Computed values

OH-terminated α-cristobalite SiO2(101) with 4.9 single Si-OH groups per nm², band of the O-H stretch of OH bonded to Si (one mode per cell) at the reacting site before the step O-SiMe3* + BCl3 → O-BCl2* + SiMe3Cl (earlier: SiMe3(NMe2) binds at O-H and loses NMe2 as HNMe2), 1.6 nm² cell | DFT-PBEsol (remark: such values missed their lab check in r2SCAN+rVV10) | harmonic wavenumber 3652 cm-1
2H-MoS2 (space group P6_3/mmc), W–N complex (WMo–NS), 2H polytype, at the measured lattice, charge -1, Cs symmetry, local vibrational mode: the highest of 4 | DFT-PBEsol | harmonic wavenumber 590 cm-1